Within PBEsol+D3(BJ), a freestanding sheet of BiSbS<sub>2</sub>I<sub>2</sub> (Pmc2<sub>1</sub>) (layer count 1) is found to have an electron affinity of 4.46 eV.